DFT results

| Crystal | Space group | Case | Method | Calculated band gap Eg [eV] |
|---|---|---|---|---|
| nickel nitride | P6_322, No. 182 | (11-20) surface, 6.8 Å thick layer | HSE06 hybrid DFT | 0.00 |
| Al2S2Se | C2/m | sheet, 2 layers | HISS | 3.46 |
| LaRuIrAsP | C2221 | - | HISS | 0.00 |
| HfTi3Mn3Ir | Pmmm | - | HISS | 0.00 |
| VNbHf2N4 | Cm, No. 8 | (010) surface, 4.7 Å thick layer | r2SCAN+D3(BJ) | 0.00 |
| Ga2AgLa8 | C2/m, No. 12 | - | HSE06 hybrid DFT | 0.00 |
| Ru3CoTa2 | R-3m, No. 166 | - | DFT (PBEsol) | 0.00 |
| Pd3Rb2S4 | Fddd, No. 70 | (010) surface, 10.7 Å thick layer | HSE06 hybrid DFT | 0.00 |